formula	space group	method	E_form [eV atom⁻¹]
W2TiVO8	Imm2	DFT (PBEsol)	-2.36
FeW₃B₄	Pc	MACE-MPA-0 (machine-learned potential)	-0.31